Within LAK on r2SCAN geometries, the P-4m2 phase of GaAlAs₂ with sulfur substituted for 3.12% of its arsenic atoms (6.8×10²⁰ dopants per cm³) (ordered alloy, periodically repeated neutral dopants, lattice constants fixed at the undoped r2SCAN values, no SOC) (remark: not checked against measurements) is found to have a Γ-valley energy relative to the conduction band minimum in the undoped host of 0.143 eV, a change in Γ-valley energy upon doping, measured from the conduction band edge of -0.030 eV, a Γ→M conduction valley energy at fraction 0.94 relative to the conduction band edge (undoped host) of 0.248 eV and a Δ(E_valley − E_CBM) on doping for the conduction valley at fraction 0.94 from Γ toward M of 0.037 eV.
GaAlAs₂ (P-4m2) containing 1.4×10²¹ Cd atoms/cm³ in place of 12.5% of the Ga atoms (ordered alloy, periodically repeated neutral dopants, lattice constants fixed at the undoped r2SCAN values, no SOC) was studied in LAK on r2SCAN geometries (remark: not checked against measurements), where its Γ-valley energy relative to the conduction band minimum in the undoped host equals 0.142 eV, its change in Γ-valley energy upon doping, measured from the conduction band edge equals 0.031 eV, its Γ→M conduction valley energy at fraction 0.94 relative to the conduction band edge (undoped host) equals 0.247 eV and its Δ(E_valley − E_CBM) on doping for the conduction valley at fraction 0.94 from Γ toward M equals -0.063 eV.
the P-4m2 phase of GaAlAs₂ with tellurium substituted for 3.12% of its arsenic atoms (6.8×10²⁰ dopants per cm³) (ordered alloy, periodically repeated neutral dopants, lattice constants fixed at the undoped r2SCAN values, no SOC) was studied in TASK on r2SCAN geometries (remark: not checked against measurements), where its Γ-valley energy relative to the conduction band minimum in the undoped host equals 0.160 eV, its change in Γ-valley energy upon doping, measured from the conduction band edge equals -0.004 eV, its Γ→M conduction valley energy at fraction 0.94 relative to the conduction band edge (undoped host) equals 0.352 eV and its Δ(E_valley − E_CBM) on doping for the conduction valley at fraction 0.94 from Γ toward M equals -0.021 eV.
GaAlAs2 (P-4m2) with O on 1.56% of the As sites (3.4×10²⁰ cm⁻³) (ordered alloy, periodic array of neutral dopants, at the undoped r2SCAN lattice, site symmetry mm2, no spin-orbit coupling) was studied in TASK on r2SCAN geometries (remark: not checked against measurements; another form is close in energy, and other methods may prefer it), where its Γ-valley energy relative to the conduction band minimum in the undoped host equals 0.161 eV, its change in Γ-valley energy upon doping, measured from the conduction band edge equals -0.080 eV, its Γ→M conduction valley energy at fraction 0.94 relative to the conduction band edge (undoped host) equals 0.354 eV and its Δ(E_valley − E_CBM) on doping for the conduction valley at fraction 0.94 from Γ toward M equals 0.021 eV.
Within LAK on r2SCAN geometries, Cd-doped Ge (Fd-3m, 3.12 at.% substitutional Cd, 1.4×10²¹ cm⁻³) (regularly spaced neutral dopants, constrained to the pristine r2SCAN cell, no SO coupling, CBM assigned to the L point) (remark: not checked against measurements) is found to have a Γ-valley energy relative to the conduction band minimum in the undoped host of 0.032 eV, a change in Γ-valley energy upon doping, measured from the conduction band edge of -0.004 eV, an energy of the Δ valley (0.81 of the way from Γ to X) above the conduction band minimum in the undoped host of 0.301 eV and a shift in CB valley position relative to EC after doping, at 0.81 of the distance from the zone center to X of 0.016 eV.
the P-4m2 phase of GaAlAs₂ with cadmium substituted for 3.12% of its aluminum atoms (3.4×10²⁰ dopants per cm³) (ordered alloy, periodically repeated neutral dopants, lattice constants fixed at the undoped r2SCAN values, no SOC) was studied in TASK on r2SCAN geometries (remark: not checked against measurements), where its Γ-valley energy relative to the conduction band minimum in the undoped host equals 0.161 eV, its change in Γ-valley energy upon doping, measured from the conduction band edge equals -0.006 eV, its Γ→M conduction valley energy at fraction 0.94 relative to the conduction band edge (undoped host) equals 0.354 eV and its Δ(E_valley − E_CBM) on doping for the conduction valley at fraction 0.94 from Γ toward M equals 0.008 eV.